DFT results

compound & symmetry & case & experiment & theory & remark & net spin moment [μB/atom] \\
\hline
fcc cobalt metal & - & - & saturation moment per atom = 1.7 μB (fcc, approximate value) & r²SCAN & - & 1.83 \\
iron monoselenide & P6$_{3}$/mmc & - & - & rev-vdW-DF2 & - & 0.94 \\
iron platinum & R-3m & - & FePt (L1_0, P4/mmm): saturation moment per atom = 1.7 μB (approximate value, magnetometry) & GGA-PBEsol & - & 1.56 \\
ordered Ta$_{0.5}$Nb$_{0.5}$Co$_{2}$ & P-6m2 & (0001) in-plane biaxial strain of +0.8% & - & GGA-PBE & - & 0.36 \\
CuCsI$_{3}$ & P6$_{3}$/mmc & at the lattice parameters of CsMnI$_{3}$ & - & r2SCAN+rVV10 & - & 0.00 \\
vanadium(IV) selenide & - & atomically thin sheet, at the lattice parameters of VS$_{2}$ & - & LDA (VWN) & - & 0.25 \\
MnPS3 & - & sheet & - & GGA-PBE & not the ground state & 1.00 \\
gadolinium oxyselenide & P-3m1 & -3.6% uniaxial strain parallel to [0001] & - & HSE06 & - & 2.80 \\
NbTiO$_{4}$ & P-42$_{1}$m & - & - & HSE03 & - & 0.17 \\
vanadous chloride & C2/m & [010], [001] shear strain component = +4.5% & - & LDA & - & 0.00 \\
ferric antimonate & Cmmm & +2.4% uniaxial strain parallel to [010] & - & GGA-PBEsol & - & 0.00 \\
Mo$_{4}$NbEr & F-43m & - & - & GGA-PBEsol & - & 0.42 \\